Calculated properties

Ga$_{2}$ScN$_{3}$ [P6$_{3}$mc, hexagonal] | AM05 | mean electronic dielectric constant ε$_{∞}$: 6.422 | polarization-averaged long-wavelength refractive index: 2.534 | birefringence (n$_{e}$ − n$_{o}$): -0.022
Nb$_{5}$Mn$_{5}$Si$_{6}$ [P31m, trigonal], external pressure of 6 GPa | PBE | average volume per atom: 14 Å^3/atom
ScAlO3 [R3c], at 5 GPa | PBE | computed VBM–CBM gap: 4.7 eV
MnCoPdNi [Pmmm, orthorhombic], (100) biaxial strain, ε = -1% | PBE | longest Mn bond length in the first coordination shell: 2.621 Å | ε$_{⊥}$ (normal to the (100) plane): 1.316 %